Calculated properties

We ran r2SCAN molecular dynamics on the recoil ejection of GeH2 from the surface of H/Si0.5Ge0.5(100)-(2×1) (1 H per dimer atom) + HCl (1.6 nm⁻²) (kick along the outward normal to the group GeH2 as a whole, which has 1 Ge-Ge and 1 Ge-Si bonds to the surface and whose Ge lies 1.82 Å below the highest atom, 1.22 nm² cell at 0 K, one trajectory after a recoil of 5.786 eV) and found that its max. GeH2 restoring force is 3.22 eV/Å, its outward z-displacement of GeH2 at the point of maximum force is 1.1 Å, its emission angle θ with respect to the surface normal as the GeH2 comes clear is 8 degrees, its E_trans,∥(GeH2) on clearing the surface is 0.01 eV, its ro-vibrational KE of GeH2 upon detachment from the surface is 0.12 eV and its Ek(slab) when the GeH2 gets clear of the surface is 0.85 eV.